DFT results

Crystal & Space group & Case & Theory & Result \\
\hline
Na5Y4Si4O16F & I-4 & electrons & HSE06 with spin–orbit coupling & thermopower at room temperature for a doping level of 1e+18 cm⁻³ -407 μV/K; thermopower at room temperature for a doping level of 1e+19 cm⁻³ -216 μV/K; thermopower at room temperature for a doping level of 1e+20 cm⁻³ -70 μV/K \\
LaMnN2 & Pmmn & evaluated at temperature T = 600 K & r2SCAN & phonon thermal conductivity 4.1 W/mK; κ_lat without phonon-isotope scattering 4.1 W/mK; lattice thermal conductivity at a crystallite size of 100 nm 3.2 W/mK; lattice thermal diffusivity α_L 1.4 mm²/s; heat capacity at constant volume (C_v) 2.92 MJ/(m³ K); specific-heat-weighted anharmonic phonon linewidth in percent of frequency 5.1 \\
γ-Ag3SI & - & - & r2SCAN & per cent change in a-axis length for a unit-cell volume change of 1 per cent 0.27; linear strain along c (%) per 1% increase in volume 0.47 \\
AgGeSbO5 & C2/c & electrons & HSE06 with spin–orbit coupling & thermopower at room temperature for a doping level of 1e+18 cm⁻³ -346 μV/K; thermopower at room temperature for a doping level of 1e+19 cm⁻³ -162 μV/K; thermopower at room temperature for a doping level of 1e+20 cm⁻³ -45 μV/K \\
Zr3Ni4Sb2As2 & I-42m & - & r2SCAN & Zr c-axis RMS displacement at 298 K 0.066 Å; 298 K rms displacement ⟨u_⊥c²⟩^(1/2) of zirconium atoms 0.064 Å; Ni c-axis RMS displacement at 298 K 0.074 Å; 298 K rms displacement ⟨u_⊥c²⟩^(1/2) of nickel atoms 0.073 Å; Sb c-axis RMS displacement at 298 K 0.073 Å; 298 K rms displacement ⟨u_⊥c²⟩^(1/2) of antimony atoms 0.061 Å \\
BiInTeO6 & P-31c & at 600 K & r2SCAN & third- to second-order force ratio F_3/F_2 in percent at classical thermal displacements 20; percentage contribution of four-phonon processes to the scattering of heat-carrying phonons 15; percentage of lattice thermal conductivity from wave-like tunnelling 22 \\
Zr4GaC3 & P63/mmc & - & r2SCAN & calculated band-gap energy 0.00 eV \\
CsErS2 & R-3m & evaluated at temperature T = 300 K & r²SCAN+rVV10 & grain-interior phonon thermal conductivity parallel to a at 100 nm grain size 3.5 W/mK; phonon thermal conductivity in the b direction inside one 100 nm grain 3.5 W/mK; lattice thermal conductivity κ_L of an individual 100 nm crystallite along the c axis 1.9 W/mK \\